First-principles data

1. B3 BeTe, +1.2% uniaxial strain along [110]: WC hole eff. mass (directional harmonic avg.) 0.284 m_0
2. CsVCl6 (F-43m): WC (remark: doubtful) hole eff. mass (directional harmonic avg.) 3.070 m_0
3. YAlGeO5 (Pbam), +3.38% shear strain between [100] and [001]: r2SCAN meta-GGA (remark: doubtful) hole eff. mass (directional harmonic avg.) 1.720 m_0
4. Ge2H4O2SSe (Pc): DFT (PBEsol) hole eff. mass (directional harmonic avg.) 1.231 m_0
5. SeS (P1): r²SCAN+D4 (remark: doubtful) hole eff. mass (directional harmonic avg.) 0.812 m_0
6. MgSc2Se2S2 (C2): DFT-LDA hole eff. mass (directional harmonic avg.) 1.609 m_0
7. PbGe2Cl6 (C2/m): DFT (PBEsol) (remark: doubtful) hole eff. mass (directional harmonic avg.) 3.981 m_0
8. InHgGaF6 (P312): r2SCAN meta-GGA hole eff. mass (directional harmonic avg.) 1.299 m_0, optical transition energy (median) 5.690 eV
9. Ba2Ga2O5 (Ima2), on the lattice of Ba2In2O5: mTASK (remark: doubtful) hole eff. mass (directional harmonic avg.) 3.075 m_0
10. Hf2SnS2Se4 (P3m1): rev-vdW-DF2 (remark: doubtful: the gap is so narrow that the bands may be inverted) hole eff. mass (directional harmonic avg.) 0.267 m_0
11. LiLa2O3H (Immm), +1.5% shear strain between [100] and [010]: DFT (PBEsol) hole eff. mass (directional harmonic avg.) 0.903 m_0, energy relative to the unstrained structure 0.546 meV per atom, shearing stress (τ) 0.976 GPa
12. LiBaSbICl5 (P1): r2SCAN meta-GGA (remark: doubtful) hole eff. mass (directional harmonic avg.) 1.696 m_0
13. AgYS2O8 (C2/m): mTASK (remark: doubtful) hole eff. mass (directional harmonic avg.) 4.137 m_0
14. C6H11AuCl2S3 (P2_12_12_1), -1% uniaxial strain along [001]: BEEF-vdW hole eff. mass (directional harmonic avg.) 4.878 m_0
15. BaSb2O6 (C2/c): r2SCAN meta-GGA hole eff. mass (directional harmonic avg.) 2.013 m_0
16. K2AgAuSe2 (C2/m), on the lattice of K2AgAuS2: r²SCAN+D3(BJ) hole eff. mass (directional harmonic avg.) 0.719 m_0